Simulation summary

Fe<sub>4</sub>Ni (space group R-3m), at a pressure of 4.5 GPa; GGA-PBE; lattice constant a: 2.463 Å; lattice constant c: 30.53 Å; density: 8.758 g/cm³; mean distance to the nearest neighbour: 2.436 Å; shortest distance from Ni to its first shell of neighbours: 2.463 Å; longest distance from Ni to its first shell of neighbours: 2.500 Å
PbMg<sub>2</sub>N<sub>2</sub> (space group P-3m1); GGA-PBE; density: 6.333 g/cm³; mean distance to the nearest neighbour: 2.277 Å; lattice constant a: 3.621 Å; lattice constant c: 6.553 Å; mean distance from the Pb site to its 6 nearest neighbours: 2.857 Å
Zn2Cd2SeTe3 (space group R3m), -1.2% biaxial strain in the (0001) plane; MACE-MPA-0 (machine-learned potential); volume: 31 Å³ per atom
Ge5SiN8 (space group I-4); PET-OMat-S (machine-learned potential) (remark: without LO-TO splitting); top optical phonon: 841 cm⁻¹
HgZn<sub>2</sub>SeTe<sub>2</sub> (space group P3m1), biaxially strained by -3.6% in the (0001) plane, cell otherwise fixed; PET-OMat-S (machine-learned potential) (remark: without LO-TO splitting); top optical phonon: 219 cm⁻¹
HfW<sub>2</sub>ZrN<sub>2</sub> (space group P4mm); SevenNet-0 (machine-learned potential) (remark: doubtful: it relaxed to a cell whose proportions differ from the given one's by over 8%; without LO-TO splitting); top optical phonon: 474 cm⁻¹
defect chalcopyrite zinc indium telluride; GGA-PBEsol; volume: 33 Å³ per atom
Cd2SSe (space group P-4m2), +1.5% biaxial strain in the (001) plane; GGA-PBEsol; lowest optical phonon at the zone centre (negative if imaginary): 47.25 cm⁻¹
Ba<sub>3</sub>WO<sub>6</sub> (tribarium tungstate) (space group Fm-3m); GGA-PBEsol (remark: doubtful); hole mass (harmonic mean over directions): 1.054 m_e
TiAl<sub>3</sub>N<sub>4</sub> (space group P-43m); LAK; energy of formation: -1.4 eV per atom
Na<sub>3</sub>LiBr<sub>4</sub> (space group P-43m); MACE-MPA-0 (machine-learned potential); energy of formation: -1.7 eV per atom
ZrCoSi<sub>4</sub> (space group Amm2); r²SCAN (remark: doubtful: it includes the strain energy of another functional's geometry); energy of formation: -0.2 eV per atom
In4Te2SeS (space group P3m1), -0.5% biaxial strain in the (0001) plane; PBE+D3(BJ); calculated band gap: 0.1 eV
MnHfO<sub>2</sub>Br<sub>2</sub> (space group Pmm2), uniaxial ε_[010] = +3.6%, ε<sub>⊥</sub> = 0; vdW-DF-C09; largest spin moment on one atom: 4.489 μB
beta-iron monoboride, biaxially strained by -2.25% in the (001) plane, cell otherwise fixed; PET-OMat-S (machine-learned potential); energy relative to the unstrained cell: 15.72 meV/atom; mean in-plane stress, positive in tension: -14.91 GPa
HfVN2F2 (space group Pm), +2.25% shear strain between [100] and [010]; GGA-PBEsol; net moment: 0.2 μB per atom
Ta<sub>2</sub>NbC<sub>3</sub> (space group Pmc2<sub>1</sub>), fixed Ta<sub>2</sub>NbN<sub>3</sub> cell; GGA-PBE; mean distance to the nearest neighbour: 2.128 Å; mean distance from the C site to its 5 nearest neighbours: 2.167 Å
Ga3Al3As5Sb (space group P3m1), -1% biaxial strain in the (0001) plane; GGA-PBEsol; volume: 23 Å³ per atom
BiSbTe<sub>3</sub> (space group R3m), -2.25% isotropic strain within the (0001) plane; PBE+D3(BJ); volume: 32 Å³ per atom
MgBr<sub>2</sub> (magnesium bromide) (space group R-3m); PET-MAD-S 1.6+D3(BJ) (machine-learned potential); volume: 26 Å³ per atom
beta-Si3N4 (space group P63/m), started as P63; GGA-PBEsol; energy relative to the P63/m structure: 0.00 meV/atom
HfS<sub>2</sub> (hafnium disulfide) (space group P-3m1), fixed HfSe<sub>2</sub> cell; optB88-vdW; lowest optical phonon at the zone centre (negative if imaginary): 125.3 cm⁻¹
ferberite (iron tungstate), +2.25% [100]/[010] shear strain; GGA-PBEsol; calculated band gap: 0.0 eV
SiTe<sub>2</sub> (silicon ditelluride), freestanding sheet; GGA-PBE (remark: doubtful); work function: 4.8 eV